Simulation summary

TiNbGe4 [F222] by HISS → softest optical mode frequency at q = 0 (negative if unstable) 105.6 1/cm
Bi<sub>3</sub>AsSe<sub>6</sub> [R3m] by rVV10 → average volume per atom 28 A^3/atom
Al5P2As2Sb [R3m], at 1.5 GPa by GFN1-xTB (tight binding) → average volume per atom 22 A^3/atom
antifluorite Li<sub>2</sub>O by PBEsol+D3(BJ) → calculated direct band gap 5.547 eV
BaAu2Ga2 [I4/mmm], +2.25% uniaxial strain along [001] by DFT (r2SCAN) → softest optical mode frequency at q = 0 (negative if unstable) 55.40 1/cm
InAl<sub>2</sub>P<sub>2</sub>As [I-4m2], -4.5% biaxial strain in the (110) plane, other dimensions held by DFT-PBEsol → strain energy 53.60 meV per atom, ⟨σ<sub>∥</sub>⟩ (tension positive) -9.129 GPa
NaTlTeSe<sub>4</sub> [Cm] by DFT-PBEsol → θ<sub>D</sub> from the mean sound velocity 140.5 K
Bi<sub>3</sub>InSe<sub>6</sub> [R3m] by optB88-vdW (remark: without LO-TO splitting) → highest optical phonon frequency at Γ 179 1/cm
Cd2MgSeTe2 [Imm2] by optB88-vdW → heat of formation -0.7 eV per atom
HfTiSi [P4/nmm] by N12 → average volume per atom 17 A^3/atom
SiC [P3m1], +3% biaxial strain in the (11-20) plane by DFT (r2SCAN) → softest optical mode frequency at q = 0 (negative if unstable) 167.7 1/cm
La<sub>2</sub>NiZn [Fm-3m], on the lattice of Y2NiZn by BLYP → net magnetic moment μ 0.0 μ_B/atom